Calculated properties

## In₂Ga₂P₃As in Amm2, neutral O in an interstitial position (Oᵢ), 32-atom cell, from the pure elements
optB86b-vdW results
remark: doubtful: it includes the strain energy of another functional's geometry
formation energy: -1.61 eV

## Sc₆Te₃SeS₂ in C2/m, (010) facet, 5.8 Å film
r²SCAN results
N(E) within ~0.2 eV of EF: 0.664 states/eV per atom